{"compound": "amorphous InGaZnO4 cooled from the melt at 270 K/ps", "system": "H atom (neighbours In at 1.90 Å (which has 5 O), In at 1.93 Å (4 O); nearest O at 2.42 and 2.45 Å) at interstitial H (charge -1; as H on metal; nearest metals In at 1.9 Å, In at 1.9 Å, Zn at 2.9 Å, Ga at 3.1 Å and Zn at 3.7 Å)", "method": "r2SCAN", "remark": "such values missed their lab check, which had only other elements; a learned potential made the glass; usually not the lowest form at this charge", "²H NMR quadrupolar coupling parameter C_Q [MHz]": 0.049, "EFG asymmetry parameter η": 0.36}